Simulation summary

Formula, Symmetry, Method, Calculated band gap [eV]
Ac2SnBr8, C2/m, HSE06, 3.36
Ir3La2PtSb4, P-4m2, r2SCAN, 0.00